DFT results

Formula & Case & Theory & Remark & Result \\
\hline
a-SiO2 with an OH site density of 4.1 sites/nm² & reaction [C2H2N3]* + Ru(EtCp)2 → EtCp* + [C2H2N3]Ru(EtCp) (Ru(EtCp)2 = bis(ethylcyclopentadienyl)ruthenium) at a full inhibitor layer of 1,2,4-triazole (bound by triazole + OH* → C2H2N3* + H2O; 3.4 per nm²), 1.45 nm² supercell & ωB97M-V//r²SCAN+rVV10 & not checked against measurements; a higher saddle may lie on the way; from a constrained structure, not a true saddle; one patch of a glass that a learned potential made; the slab has a lower form & transition-state energy (relative to the separated reactants) 2.44 eV; activation barrier (from the adsorbed state) 3.34 eV \\
vitreous Si3N4 & reaction Si-N + NH3 → Si-NH2 + H-N of one molecule with one Si-N bond, at one 1.65 Å bond selected for low transition-state and product energies, attacked Si coordinated by 4 N, leaving N by 3 Si, Si–N–Si angles of 118° and 132° to the breaking bond & rev-vdW-DF2 on r²SCAN+rVV10 geometries & barely checked against measurements; a learned potential made the glass; probably about 0.2 eV too low, to judge by coupled cluster on molecules; the attacked bond doesn't fully break & transition-state energy (relative to the free gas and the empty glass) 0.63 eV; activation barrier (from the molecule's lowest state beside the bond) 1.30 eV \\
bare Ru(0001) & reaction Hf(NO3)4 → Hf(NO3)4* (between the inhibitors) at a full inhibitor layer of (dimethylamino)trimethylsilane (bound by SiMe3(NMe2) → SiC5H14N* + ½ H2; 1.9 per nm²), 1.57 nm² cell & r²SCAN+rVV10 & not checked against measurements; the inhibitors move aside, over an unknown barrier; the top may be a constrained point on the way into the layer & transition-state energy (relative to the separated reactants) -1.51 eV \\
clean W(110) & reaction MoO2Cl2 → MoO2Cl* + Cl* at a full inhibitor layer of pyridine (bound by pyridine → C5H4N* + ½ H2; 4.7 per nm²), 1.48 nm² supercell & optB88-vdW//r²SCAN+rVV10 & not checked against measurements; the inhibitors move aside, over an unknown barrier; the top may be a constrained point on the way into the layer & transition-state energy (relative to the separated reactants) 0.12 eV \\
amorphous Al2O3 with 7.2 OH per nm² & reaction O-[C4H12NSi]* + Ru(EtCp)2 → O-Ru(EtCp)* + [C4H12NSi]EtCp (Ru(EtCp)2 = bis(ethylcyclopentadienyl)ruthenium) at a full inhibitor layer of bis(dimethylamino)dimethylsilane (bound by SiMe2(NMe2)2 + H* → SiC4H12N* + C2H7N; 1.8 per nm²), 1.11 nm² cell & optB88-vdW//r²SCAN+rVV10 & not checked against measurements; from a constrained structure, not a true saddle; one patch of a glass that a learned potential made; the slab has a lower form & transition-state energy (relative to the separated reactants) 5.01 eV; activation barrier (from the adsorbed state) 5.97 eV \\
vitreous HfO2 & reaction Hf-O + H2O → Hf-OH + H-O of one molecule with one Hf-O bond, a single typical 2.48 Å bond between the attacked Hf (bound to 7 O) and the leaving O (bound to 3 Hf, angles to the bond 96° and 138°) & rev-vdW-DF2 on r²SCAN+rVV10 geometries & barely checked against measurements; a learned potential made the glass; other bonds change too; probably about 0.2 eV too low, to judge by coupled cluster on molecules; the search is unsure in glasses with a metal; includes a lasting rearrangement of the glass & transition-state energy (relative to the free gas and the empty glass) 2.95 eV \\